Simulation summary

SiOCH, modeled as methylated amorphous SiO2 with 2.8 Si-CH3 and 1.4 OH per nm², reaction O-H* + Ru(tmm)(CO)3 → O-Ru(CO)3(tmm·H)* (Ru(tmm)(CO)3 = tricarbonyl(trimethylenemethane)ruthenium), supercell area of 1.45 nm² by r2SCAN+rVV10 (remark: this method missed its lab check on barriers; one patch of a glass that a learned potential made; the saddle may be that of another motion; the slab may have a lower form) => activation energy from the adsorbed state 1.07 eV, energy of the transition state with respect to the separated reactants 0.46 eV
monoclinic hafnium oxide (space group P21/c, monoclinic), interstitial Hf (Hf_i), total magnetic moment 0 μB for q = +4 and 1 μB for q = +3 by r2SCAN meta-GGA (remark: such barriers missed their lab check, and real ones can be far lower) => Marcus barrier for electron capture in charge state +4 0.53 eV
bare anatase TiO2 (001) slab, etch step Br2(g) → Br and Br, at the surface (Br2 breaking its Br-Br bond), cell area 1.28 nm² by r2SCAN+rVV10 (remark: not checked against measurements) => adsorption energy before reaction (negative if bound) -1.03 eV
corundum (alumina), H in an interstitial position adjacent to C replacing O (H_i–C_O), charge 0, spin 1/2, about C1 symmetry, nucleus: Al with 5 O at 1.83 to 2.04 Å and 1 C at 2.08 Å, 2.08 Å from the atom with the most spin by PBEsol on HSE06 geometries => e²qQ/h of ²⁷Al -4.84 MHz, ∫(ρ↑ − ρ↓) dV over the atom's Voronoi cell 0.051 electrons
wet-chemical oxidation of the silicon–germanium bond in SiF3–GeH3 (SiGe cluster model) by aqueous peracetic acid, reactants plus 3 explicit H2O, etchant conc. 1 M, multistep oxidative route by ωB97M-V/C-PCM//B3LYP-D4 (remark: this method missed its lab check; ωB97M-V's barriers for Ge and SiGe are far above those from measured etch rates) => free energy of activation ΔG_act (25 °C, max. rise from reactants or any prior minimum) 61.5 kJ/mol, log10 of the Eyring rate constant per bond (s⁻¹) at 25 °C and 1 M etchant 2.0
wurtzite GaN doped with 8.33% Sb on the cation sites, 0 GPa, Ga44Sb4N48 quasirandom supercell, single configuration, one polar domain by DFT (PBEsol) (remark: the same calculation in r2SCAN+rVV10 missed its lab check; the gap is narrow, which makes responses unsure) => d33 0.0 pm/V, d31 0.1 pm/V, d15 -3.2 pm/V, piezoelectric strain coefficient d33,f of a laterally clamped film, along c 0.05 pm/V
cleavage of the Ge-H bond in GeH(GeH3)(OH)-H (Ge cluster model) by aqueous OH⁻, 3 additional explicit H₂O, etchant at 1 mol L⁻¹, associative reaction path by LC-ωPBE-D3(BJ)/SMD//B3LYP-D4 (remark: this method missed its lab check; ωB97M-V's barriers for Ge and SiGe are far above those from measured etch rates) => free energy of activation ΔG_act (25 °C, max. rise from reactants or any prior minimum) 115.9 kJ/mol, log10 of the Eyring rate constant per bond (s⁻¹) at 25 °C and 1 M etchant -7.5
amorphous Ga-Zn oxide (Ga:Zn = 2:1), O atom (neighbours Ga at 1.82 Å (which has 4 O), Ga at 1.90 Å (3 O), Ga at 1.90 Å (4 O); 2.93 Å from the defect) at an O vacancy holding one H (charge 0; as H on metal; the missing O was bonded to 3 Ga; nearest metals Ga at 1.6 Å, Ga at 1.9 Å, Ga at 2.1 Å, Ga at 3.6 Å and Ga at 3.6 Å) by HSE06 on r2SCAN geometries (remark: not checked against measurements; a learned potential made the glass; this form is never the stable one in HSE06) => ¹⁷O Fermi contact term -92.0 MHz, principal value of A(¹⁷O) with the smallest magnitude -76.0 MHz, ¹⁷O hyperfine coupling A_yy (intermediate-magnitude principal value) -76.0 MHz, principal ¹⁷O hyperfine coupling constant of largest magnitude -123 MHz